HSE06 on r2SCAN geometries predicts that tungsten on the silicon sublattice at the Si-core Lomer dislocation in SiC (space group F-43m, No. 216) (Burgers vector 1/2⟨110⟩, line along ⟨110⟩, glide plane (001), core structure: 5/7 ring, one defect per 12.3 Å of line) (remark: the same calculation in r2SCAN missed its lab check in Si; the crystal between the cell's cores is strongly sheared) has a binding energy to the dislocation (positive if they attract, Fermi level 0.34 eV above the valence band) of 1.40 eV and a binding energy to the dislocation (positive if they attract, Fermi level 2.18 eV above the valence band) of 1.54 eV.